{"compound": "reaction Cu(P(CH3)3)(Cp)* → Cu(cyclo[CCHCHCHCH])(P(CH3)3)* + H* on Al-terminated θ-CuAl2(001) precovered with 21.9 Cu per nm²", "system": "1.83 nm² of surface per periodic cell", "method": "RPBE//rev-vdW-DF2", "remark": "an adsorbate's ring lies on the surface, and has nearly left its metal; it may split as it lands; the layer has a lower arrangement that the search missed; the surface itself rearranges; the layer is metastable", "activation barrier from the adsorbed reactant [eV]": 1.55}
{"compound": "CHCHCH* → C2H2* + CH* on Al-terminated NiAl(100)", "method": "r2SCAN+rVV10//rev-vdW-DF2", "remark": "the same calculation in rev-vdW-DF2 missed its lab check; a much lower path may exist", "activation barrier from the adsorbed reactant [eV]": 2.23}
{"compound": "*Rh(CH2CHCH2)3 → *Rh(CH2CHCH2)2 + *CH2CHCH2 on Rh(111) (CH2CHCH2 precoverage 3.2 nm⁻²)", "system": "1.57 nm² of surface per periodic cell", "method": "RPBE//rev-vdW-DF2", "remark": "only an estimate, as no saddle converged; the reactant is unbound in this method, so this means little", "activation barrier from the adsorbed reactant [eV]": 3.17}
{"compound": "reaction Al(CH3)2(Cp)* → Al(CH3)(Cp)* + CH3* on Al-terminated RuAl(100)", "method": "r2SCAN+rVV10//rev-vdW-DF2", "remark": "the same calculation in rev-vdW-DF2 missed its lab check; an adsorbate's ring lies on the surface, and has nearly left its metal", "activation barrier from the adsorbed reactant [eV]": 0.79}
{"compound": "formation of MoI* and NH* from Mo(NH)I* on the Mo/N-terminated (001) facet of β-phase Mo2N", "method": "optB88-vdW//rev-vdW-DF2", "remark": "the same calculation in rev-vdW-DF2 missed its lab check; the program warned about an electronic state; a lower path, on which other bonds change too, may exist", "activation barrier from the adsorbed reactant [eV]": 1.25}
{"compound": "Al(CH2CHCH2)(CH3)2* → Al(CH2CHCH2)(CH3)* + CH3* on Al-terminated Ni2Al3(10-11)", "method": "r2SCAN+rVV10//rev-vdW-DF2", "remark": "the same calculation in rev-vdW-DF2 missed its lab check", "activation barrier from the adsorbed reactant [eV]": 0.34, "energy of the transition state relative to the gas-phase reactant [eV]": -2.04}
{"compound": "splitting of adsorbed SiF4 into adsorbed SiF3 and one fluorine adatom on the silicon-terminated (210) face of HfSi (axis lengths b < c < a)", "method": "rev-vdW-DF2", "remark": "this method missed its lab check; DFT didn't follow the whole path", "activation barrier from the adsorbed reactant [eV]": 0.15, "energy of the transition state relative to the gas-phase reactant [eV]": -0.22}
{"compound": "dissociation of adsorbed Zr(CH3)Br3 into adsorbed ZrBr3 and CH3 on the Al-terminated (110) surface of D0₂₃ ZrAl3", "method": "r2SCAN+rVV10//rev-vdW-DF2", "remark": "the same calculation in rev-vdW-DF2 missed its lab check; the saddle has no imaginary mode on a rigid slab", "activation barrier from the adsorbed reactant [eV]": 0.69}
{"compound": "scission of surface-bound CH3CCCHCCHCH into surface-bound CHCHCCHC and CH3C on the Co/Si termination of CoSi2(110)", "method": "r2SCAN+rVV10//rev-vdW-DF2", "remark": "the same calculation in rev-vdW-DF2 missed its lab check", "activation barrier from the adsorbed reactant [eV]": 1.11}
{"compound": "formation of ring-opened SiN(C(CH3)(NCH3))(CH3)* from cyclo[C(CH3)(NCH3)N(CH3)Si]* on Ni(111)", "method": "r2SCAN+rVV10//rev-vdW-DF2", "remark": "the same calculation in rev-vdW-DF2 missed its lab check; a bond is so stretched that an adsorbate may be little more than its pieces; the saddle has no imaginary mode on a rigid slab", "activation barrier from the adsorbed reactant [eV]": 0.04}
{"compound": "the reaction Si(CH3)3* → Si(CH3)2* + CH3* on Pt(111)", "method": "optB88-vdW//rev-vdW-DF2", "remark": "the same calculation in rev-vdW-DF2 missed its lab check", "activation barrier from the adsorbed reactant [eV]": 0.53}
{"compound": "reaction CCCCC* → CCC* + C2* on Al/Cu-terminated η2-CuAl(001) (axes b < c < a)", "method": "optB88-vdW//rev-vdW-DF2", "remark": "the same calculation in rev-vdW-DF2 missed its lab check; the barrier may be far too high, as the path may not begin at the reactant's lowest pose", "activation barrier from the adsorbed reactant [eV]": 1.85}
{"compound": "reaction Si2Cl6* → 2 SiCl3* on Si-terminated PtSi(011) (axes b < a < c) precovered with 3.8 PF3 per nm²", "system": "1.58 nm² of surface per periodic cell", "method": "optB88-vdW//rev-vdW-DF2", "remark": "the same calculation in rev-vdW-DF2 missed its lab check on clean surfaces' barriers; the layer has a lower arrangement that the search missed; the surface itself rearranges; only an estimate, as no saddle converged", "activation barrier from the adsorbed reactant [eV]": 0.93, "energy of the transition state relative to the gas-phase reactant [eV]": 0.22}
{"compound": "SiCl2OCH3(ads) → CH3O(ads) + SiCl2(ads) on ZrSi2(021) (Si termination, axis order c < a < b)", "method": "rev-vdW-DF2", "remark": "this method missed its lab check", "activation barrier from the adsorbed reactant [eV]": 0.92}
{"compound": "surface reaction Ir(CH2CHCH2)(CH2CHCH)_ads → Ir(CH2CHCH2)_ads + CH2CHCH_ads over Ir(100)", "method": "r2SCAN+rVV10//rev-vdW-DF2", "remark": "the same calculation in rev-vdW-DF2 missed its lab check", "activation barrier from the adsorbed reactant [eV]": 0.40}
{"compound": "reaction [CH3][N]1[Si]2[N]([CH3])[C]12[CH3]* → cyclo[C(CH3)(NCH3)N(CH3)Si]* on Ni/Si-terminated NiSi(010) (axes b < a < c)", "method": "RPBE//rev-vdW-DF2", "remark": "further bonds break past the saddle; the top lies below the separated reactants or products", "activation barrier from the adsorbed reactant [eV]": 0.35}
{"compound": "reaction Mo(C6H6)2* → Mo(cyclo[CCHCHCHCHCH])(C6H6)* + H* on Si-terminated tetragonal MoSi2(112) precovered with 19.4 Mo per nm²", "system": "1.65 nm² of surface per periodic cell", "method": "rev-vdW-DF2", "remark": "this method missed its lab check on clean surfaces' barriers; the surface itself rearranges; an adsorbed state may be short-lived; the barrier may be far too high, as the path may not begin at the reactant's lowest pose", "activation barrier from the adsorbed reactant [eV]": 1.57}
{"compound": "the reaction Mo(C6H6)2* → Mo(cyclo[CCHCHCHCHCH])(C6H6)* + H* on Si-terminated Mo5Si3(110)", "method": "optB88-vdW//rev-vdW-DF2", "remark": "the same calculation in rev-vdW-DF2 missed its lab check", "activation barrier from the adsorbed reactant [eV]": 0.85, "energy of the transition state relative to the gas-phase reactant [eV]": -0.35}
{"compound": "reaction SiH3N(CH3)2* → SiH2N(CH3)2* + H* on Si-terminated C54-TiSi2(111) precovered with 3.9 (Cp) per nm²", "system": "1.82 nm² of surface per periodic cell", "method": "r2SCAN+rVV10//rev-vdW-DF2", "remark": "the same calculation in rev-vdW-DF2 missed its lab check on clean surfaces' barriers; it may split as it lands; the layer has a lower arrangement that the search missed; getting through the layer probably has a higher barrier", "activation barrier from the adsorbed reactant [eV]": 0.51}
{"compound": "decomposition step of surface-bound cyclic CCH(O)CHCHCH to cyclic C(O)CCHCHCH plus adsorbed H on Cu(111)", "method": "optB88-vdW//rev-vdW-DF2", "remark": "the same calculation in rev-vdW-DF2 missed its lab check", "activation barrier from the adsorbed reactant [eV]": 0.53}
{"compound": "reaction Ru(MeCp)2* → Ru(MeCp)* + (MeCp)* on Ru(0001) precovered with 7.5 O per nm²", "system": "1.59 nm² of surface per periodic cell", "method": "optB88-vdW//rev-vdW-DF2", "remark": "the same calculation in rev-vdW-DF2 missed its lab check on clean surfaces' barriers; DFT didn't follow the whole path", "activation barrier from the adsorbed reactant [eV]": 1.75, "energy of the transition state relative to the gas-phase reactant [eV]": 0.33}
{"compound": "the reaction OH* → H* + O* on Hf/N-terminated HfN(100)", "method": "rev-vdW-DF2", "remark": "this method missed its lab check; the barrier may be too low, as DFT didn't follow the whole path", "activation barrier from the adsorbed reactant [eV]": 1.45}
{"compound": "elementary step CHCCHCHC(ad) → CHCCH(ad) + CHC(ad) on ε-TaN(10-11) terminated by N atoms", "method": "optB88-vdW//rev-vdW-DF2", "remark": "the same calculation in rev-vdW-DF2 missed its lab check; the barrier may be far too high, as the path may not begin at the reactant's lowest pose", "activation barrier from the adsorbed reactant [eV]": 1.03}
{"compound": "reaction chd* → cyclo[CH2CHCHCHCHCH]* + H* on Mo(110) precovered with 2.3 (Cp) per nm²", "system": "1.75 nm² cell, chd: 1,3-cyclohexadiene", "method": "r2SCAN+rVV10//rev-vdW-DF2", "remark": "the same calculation in rev-vdW-DF2 missed its lab check on clean surfaces' barriers", "activation barrier from the adsorbed reactant [eV]": 0.21}
{"compound": "the reaction SiH3CH3* → SiH2CH3* + H* on Si-terminated Mo3Si(110) precovered with 17.7 Si per nm²", "system": "1.35 nm² cell", "method": "rev-vdW-DF2", "remark": "this method missed its lab check on clean surfaces' barriers; the search may have missed a lower arrangement of the layer", "activation barrier from the adsorbed reactant [eV]": 0.73, "energy of the transition state relative to the gas-phase reactant [eV]": 0.30}
{"compound": "H transfer to the surface (Si2H6* → SiH3SiH2* + H*) on the Si-terminated NiSi2(111) slab with a preadsorbed Ni layer of 15.6 atoms nm⁻²", "system": "1.15 nm² of surface per periodic cell", "method": "optB88-vdW//rev-vdW-DF2", "remark": "the same calculation in rev-vdW-DF2 missed its lab check on clean surfaces' barriers; the surface itself rearranges; an adsorbate has partly split", "activation barrier from the adsorbed reactant [eV]": 0.63}
{"compound": "surface reaction HCl(a) → Cl(a) + H(a) over Al-terminated Al3Ta(110) precovered by Cl at 8.6 per nm²", "system": "1.4 nm² of surface per periodic cell", "method": "rev-vdW-DF2", "remark": "this method missed its lab check on clean surfaces' barriers; the surface itself rearranges; the layer has a lower arrangement that the search missed; may include a further rebuilding of the surface", "activation barrier from the adsorbed reactant [eV]": 0.73}
{"compound": "Cl transfer to the surface (Si2Cl6* → SiCl2SiCl3* + Cl*) on the Si-terminated NbSi2(10-12) slab with a preadsorbed I layer of 5.2 atoms nm⁻²", "system": "1.53 nm² of surface per periodic cell", "method": "rev-vdW-DF2", "remark": "this method missed its lab check on clean surfaces' barriers; DFT didn't follow the whole path", "activation barrier from the adsorbed reactant [eV]": 1.14, "energy of the transition state relative to the gas-phase reactant [eV]": 0.56}
{"compound": "surface reaction Co(CO)2(NO)_ads → Co(CO)2_ads + NO_ads over Co(0001)", "method": "r2SCAN+rVV10//rev-vdW-DF2", "remark": "the same calculation in rev-vdW-DF2 missed its lab check; a ligand is bound by another atom than usual; the top lies below the separated reactants or products", "activation barrier from the adsorbed reactant [eV]": 0.01}
{"compound": "dissociation of adsorbed Co(CO)4 into adsorbed Co(CO)3 and CO on mixed Co/Si-terminated CoSi(100) precovered with 20.5 cobalt atoms per nm²", "system": "1.17 nm² of surface per periodic cell", "method": "RPBE//rev-vdW-DF2", "remark": "an adsorbed state may be short-lived; it may split as it lands", "activation barrier from the adsorbed reactant [eV]": 0.02}